Simulation summary

When Ge at the Σ5 (310)[001] symmetric tilt grain boundary in fcc Ir (one solute atom per 0.94 nm²) is calculated with r2SCAN (remark: only its sign was checked against measurements), the effect of solute on work of separation, per solute atom, Rice-Wang (positive = cohesion-enhancing, negative = embrittling), without solute rearrangement to other surface sites is -0.61 eV and the areal change in separation energy caused by the solute, with no solute rearrangement to other sites on the fracture surface is -0.10 J m-2.
When B on an interstitial site of the Al-terminated θ-CuAl2(001) / N-terminated WC-type TaN(0001) coincidence interface (one solute atom per 1.08 nm², matched at 3:15 surface cells, rotated by 15°, TaN strained by 0.1% and -3.7%) is calculated with PBEsol (remark: the same calculation in r2SCAN missed its lab check; an idealized interface, with no sites tried inside the TaN; may depend strongly on the coverage; the conductor would break within itself first; the fracture surfaces are metastable), the Rice-Wang embrittlement energy per solute atom, signed negative for embrittlers and positive for cohesion enhancers, solute ending up on the CuAl2 fracture surface is -0.09 eV.
When Zn substituting for Cu at the (112)[1-10] symmetric tilt grain boundary in θ-CuAl2 (one solute atom per 0.83 nm²) is calculated with RPBE (remark: not checked against measurements; the fracture surfaces are metastable), the Rice-Wang embrittlement energy per solute atom, signed negative for embrittlers and positive for cohesion enhancers, solute at its lowest-energy site on either fracture surface is -0.29 eV.
We ran r2SCAN on the fcc Cu Σ27(115)[1-10] symmetric tilt grain boundary with a solute P atom (one solute atom per 1.00 nm²) (remark: only its sign was checked against measurements) and found that its Rice-Wang embrittlement energy per solute atom, signed negative for embrittlers and positive for cohesion enhancers, solute at its lowest-energy site on either fracture surface is -1.06 eV and its change in work of separation per unit area (solute at its most stable site on either fracture surface) is -0.17 J m-2.
When O at the coincidence interface of Cu(111) with W(110) (one solute atom per 1.11 nm², matched at 10:8 surface cells, rotated by 5.3°, W strained by -0.3% and -2.3%) is calculated with RPBE (remark: the same calculation in r2SCAN missed its lab check; an idealized interface, with no sites tried inside the W; the conductor would break within itself first), the free-surface minus interface segregation energy per solute atom (Rice-Wang, negative = embrittling), with the solute on the W fracture surface is -2.67 eV.
We ran RPBE+D4 on Ta substituting for Co at the Si-terminated CoSi2(111)/bilayer graphene coincidence interface (one solute atom per 1.10 nm², matched at 3:7 surface cells, rotated by 10.9°, graphene strained by 0.1% and 0.1%) (remark: the same calculation in r2SCAN missed its lab check; an idealized interface, with no sites tried inside the graphene; a lower, rearranged form isn't counted) and found that its Rice-Wang embrittlement energy per solute atom, signed negative for embrittlers and positive for cohesion enhancers, solute ending up on the CoSi2 fracture surface is 0.08 eV.
When Bi at the Cu(111)/B1-TaN(111) CSL interface (Ta termination) (one solute atom per 0.72 nm², matched at 13:9 surface cells, rotated by 13.9°, TaN strained by -2.3% and -2.3%) is calculated with RPBE (remark: the same calculation in r2SCAN missed its lab check; an idealized interface, with no sites tried inside the TaN; the partner has distorted; the conductor would break within itself first), the Rice-Wang embrittlement energy per solute atom, signed negative for embrittlers and positive for cohesion enhancers, solute ending up on the TaN fracture surface is -3.06 eV.
We ran r2SCAN on N solute at the fcc Rh Σ5 (001) twist grain boundary (one solute atom per 0.72 nm²) (remark: only its sign was checked against measurements) and found that its effect of solute on work of separation, per solute atom, Rice-Wang (positive = cohesion-enhancing, negative = embrittling), without solute rearrangement to other surface sites is -0.71 eV and its areal change in separation energy caused by the solute, with no solute rearrangement to other sites on the fracture surface is -0.16 J m-2.